Y3PdCu2 [P4/mmm], (110) surface, 4.9 Å film; DFT (PBEsol); surface energy 1.11 J/m²
MoRu₃Al₂(101) surface [P4/mmm, no. 123], 8.5 Å film; DFT (PBEsol); surface energy 3.08 J/m²
LiBeAs(11-20) surface [P6₃mc, no. 186], 7.7 Å film; rev-vdW-DF2 (remark: doubtful: it includes the strain energy of another functional's geometry); surface energy 0.96 J/m²
SrScAgTe₃(010) surface [P2₁/m, no. 11], 8.5 Å film; HISS+SOC (remark: doubtful: it includes the strain energy of another functional's geometry); surface energy 0.51 J/m²
BaMg₂Ge₂(100) surface [I4/mmm, no. 139], 4.6 Å film; HSE03+SOC (remark: doubtful: it includes the strain energy of another functional's geometry); surface energy 0.78 J/m²
zinc metasilicate ilmenite(11-20) surface, 7.1 Å film; HSE06 hybrid DFT; surface energy 1.12 J/m²
Ta₂TiO₆(001) surface [P4₂/mnm, no. 136], 13.3 Å film; MACE-MPA-0 (machine-learned potential); surface energy 1.16 J/m²
MoRh4 [I4/m], (110) surface, 12.8 Å film; optB86b-vdW (remark: doubtful: it includes the strain energy of another functional's geometry); surface energy 2.97 J/m²